We ran r2SCAN shifted to the HSE06 gap on LaNiBi (F-43m) and found that its α_direct at λ = 589 nm is 60 per μm and its photovoltaic efficiency limit of a 0.5 μm film from direct optical transitions is 8.1 %. We ran r2SCAN shifted to the HSE06 gap on half-Heusler PbNiZr and found that its α_direct at λ = 589 nm is 46 per μm and its photovoltaic efficiency limit of a 0.5 μm film from direct optical transitions is 5.1 %. We ran r2SCAN+U shifted to the HSE06 gap on UHg2TlBr6 (Fm-3m, no. 225) and found that its α_direct at λ = 589 nm is 0.49 per μm and its photovoltaic efficiency limit of a 0.5 μm film from direct optical transitions is 18.9 %. We ran r2SCAN+rVV10 shifted to the HSE06 gap on CdHo2S4 spinel and found that its α_direct at λ = 589 nm is 0.48 per μm and its photovoltaic efficiency limit of a 0.5 μm film from direct optical transitions is 12.6 %. When B2 strontium telluride is calculated with r2SCAN+rVV10 shifted to the HSE06 gap, the α_direct at λ = 589 nm is 0.16 per μm and the photovoltaic efficiency limit of a 0.5 μm film from direct optical transitions is 8.6 %. We ran r2SCAN shifted to the HSE06 gap on SnRhHfLi (F-43m, no. 216) and found that its α_direct at λ = 589 nm is 0.00 per μm and its photovoltaic efficiency limit of a 0.5 μm film from direct optical transitions is 11.7 %. We ran r2SCAN shifted to the HSE06 gap on PuBaCs2O6 (Fm-3m, no. 225) and found that its α_direct at λ = 589 nm is 0.00 per μm and its photovoltaic efficiency limit of a 0.5 μm film from direct optical transitions is 3.3 %. We ran r2SCAN+U+rVV10 shifted to the HSE06 gap on MnTl2Cl6 (Fm-3m, no. 225) and found that its α_direct at λ = 589 nm is 0.92 per μm and its photovoltaic efficiency limit of a 0.5 μm film from direct optical transitions is 15.5 %.